First-principles data

1. Y4Pd7Pt8 (P4/m): r2SCAN calculated density 13.43 g/cm^3, energy relative to competing phases 92 meV/atom, atomization energy per atom 5.52 eV/atom, density of states at the Fermi energy 0.72 per eV per atom
2. tetragonal Ag<sub>4</sub>AsAu<sub>4</sub> (I4/mmm, tetragonal): r2SCAN calculated density 13.58 g/cm^3, energy relative to competing phases 87 meV/atom, atomization energy per atom 3.10 eV/atom, density of states at the Fermi energy 0.29 per eV per atom
3. orthorhombic Al<sub>2</sub>O<sub>5</sub>V (Cmcm, orthorhombic): r2SCAN calculated density 3.87 g/cm^3, energy relative to competing phases 51 meV/atom, atomization energy per atom 6.26 eV/atom
4. cubic HgS<sub>4</sub>Sc<sub>2</sub> (Fd-3m, cubic): r2SCAN+rVV10 calculated density 4.48 g/cm^3, energy relative to competing phases -6 meV/atom, atomization energy per atom 4.72 eV/atom
5. rhombohedral Cu<sub>31</sub>DyO<sub>48</sub> (R3, rhombohedral): r2SCAN+U calculated density 6.30 g/cm^3, energy relative to competing phases 185 meV/atom
6. tetragonal InNbSi (P4/nmm, tetragonal): r2SCAN calculated density 6.96 g/cm^3, atomization energy per atom 4.64 eV/atom, density of states at the Fermi energy 0.60 per eV per atom
7. tetragonal BrClP<sub>2</sub>Zn<sub>4</sub> (I-42m, tetragonal): r2SCAN calculated density 4.06 g/cm^3, energy relative to competing phases 21 meV/atom, atomization energy per atom 2.52 eV/atom
8. tetragonal BaFeGeMn<sub>4</sub>P<sub>2</sub> (P4/mmm, tetragonal): r2SCAN calculated density 5.73 g/cm^3, energy relative to competing phases 78 meV/atom, atomization energy per atom 3.93 eV/atom, density of states at the Fermi energy 0.48 per eV per atom
9. monoclinic STa<sub>6</sub> (C2/c, monoclinic): r2SCAN calculated density 15.15 g/cm^3, energy relative to competing phases -1 meV/atom, atomization energy per atom 7.56 eV/atom, density of states at the Fermi energy 0.55 per eV per atom [measured: density 15.21 g/cm³ (directly measured density)]
10. monoclinic IrReSi<sub>2</sub> (P2<sub>1</sub>, monoclinic): r2SCAN calculated density 13.17 g/cm^3, energy relative to competing phases 105 meV/atom, atomization energy per atom 6.43 eV/atom, density of states at the Fermi energy 0.09 per eV per atom
11. orthorhombic Al<sub>2</sub>F<sub>6</sub>KO<sub>6</sub>RbTa<sub>2</sub> (Imm2, orthorhombic): r2SCAN calculated density 4.80 g/cm^3, energy relative to competing phases 29 meV/atom, atomization energy per atom 5.94 eV/atom
12. hexagonal BRh: r2SCAN calculated density 9.35 g/cm^3, energy relative to competing phases -64 meV/atom, atomization energy per atom 6.25 eV/atom, density of states at the Fermi energy 0.13 per eV per atom
13. Zr5N6 (P63/mmc): r2SCAN calculated density 6.78 g/cm^3, energy relative to competing phases 235 meV/atom, atomization energy per atom 6.83 eV/atom, density of states at the Fermi energy 0.29 per eV per atom
14. Ga2CrS4 (C2/m): r2SCAN+rVV10 calculated density 3.77 g/cm^3, energy relative to competing phases 62 meV/atom, atomization energy per atom 4.00 eV/atom [measured: Ga2CrS4 (spinel, Fd-3m): density 4.31 g/cm³ (X-ray density)]
15. rhombohedral GaRbSe<sub>3</sub> (R-3, rhombohedral): r2SCAN+rVV10 calculated density 4.25 g/cm^3, energy relative to competing phases 62 meV/atom, atomization energy per atom 3.25 eV/atom
16. monoclinic CaO<sub>9</sub>Si<sub>4</sub> (P2<sub>1</sub>/c, monoclinic): r2SCAN calculated density 2.50 g/cm^3, energy relative to competing phases 66 meV/atom, atomization energy per atom 6.36 eV/atom